First-principles data

Compound & Symmetry & Method & Result \\
\hline
Ra2GeF8 & C2/m & r2SCAN & average net Bader charge per Ra atom 1.79 e; average net Bader charge per Ge atom 2.81 e; average net Bader charge per F atom -0.80 e \\
Cs3CeF6 & Fm-3m & r²SCAN+U shifted to the HSE06 gap & photon energy hν at the 10 per micron onset of direct absorption 8.94 eV; direct absorption coefficient at 589 nm 0.00 per μm; photovoltaic efficiency limit of a 0.5 μm film from direct optical transitions 0.0 % \\
Y₃AgGeS₇ & P6₃ & r2SCAN & ΔH_f -1.62 eV/atom \\
TiNiPtGa & F4̄3m & r2SCAN & Drude plasma frequency 3.94 eV; v_F,rms 3.27 ×10⁵ m/s; ρ_0λ product 10.8 ×10⁻¹⁶ Ω m² \\
RhPd₇ & Fm3̄m & r2SCAN & magnetic moment per atom 0.54 μB per atom \\
Ca₂MgAu₆ & P3̄m1 & r2SCAN & B_0 84 GPa \\
CaFeF6 & P-1 & r²SCAN+U & E_VBM − E_VBM(opposite spin) 0.95 eV; energy separation between the spin-up and spin-down conduction band minima 1.77 eV \\
Ba₃Rh₂H₁₂ & P3̄m1 & r²SCAN shifted to the HSE06 gap & refractive index n (λ → ∞) 2.02; high-frequency relative permittivity 4.06; RI at 589 nm 2.08; birefringence in the long-wavelength limit 0.007; birefringence Δn at 589 nm 0.005; V_d 21 \\
Sc₃AgGa₁₂ & P4/mmm & r2SCAN & 400–700 nm absorption cross section per volume of a sphere in water in the small-particle limit 8.9 μm²/μm³; 700–1350 nm absorption cross section per volume of a sphere in water in the small-particle limit 2.4 μm²/μm³ \\
BaMnCoP₂ & I4̄m2 & r2SCAN & site-projected magnetic moment of Ba 0.03 Bohr magnetons; site-projected magnetic moment of Mn 3.13 Bohr magnetons; site-projected magnetic moment of Co -1.41 Bohr magnetons; site-projected magnetic moment of P -0.08 Bohr magnetons \\
MgMnGa₂ & P4/mmm & r2SCAN & 3d-projected electron count per Mn site in the occupied bands 5.7; normalized first moment of the occupied Mn 3d projected density of states about E_F -3.09 eV; 4s-projected electron count per Ga site in the occupied bands 1.3; normalized first moment of the occupied Ga 4s projected density of states about E_F -6.61 eV; 4p-projected electron count per Ga site in the occupied bands 2.7; normalized first moment of the occupied Ga 4p projected density of states about E_F -3.60 eV \\
Bi2CuMnO6 & C2 & r²SCAN+U & C46 -3.4 GPa \\